{"compound": "F6RbTl3", "space_group": "P2_1/c, #14", "method": "DFT (r2SCAN)", "mean Bader atomic volume of rubidium [Å³]": 26.3, "mean Bader atomic volume of thallium [Å³]": 25.9, "mean Bader atomic volume of fluorine [Å³]": 16.7}